Calculated properties

LC-ωPBE run on regular Si-O bond near the interface of monoclinic HfO2(001) on amorphous SiO2, 0.6 Å into the amorphous SiO2 from interface 1, total charge 0, reaction: Si-O + a free H atom → Si• + H-O (remark: one path at one site in one model; the bonds that change differ from those named; the path may cross electronic states; not checked against measurements) finished: ETS vs. neutral site + free H atom = 0.67 eV